## ordered Ga0.75Al0.25As (space group Amm2)
DFT-LDA results
enthalpy of formation: -0.35 eV per atom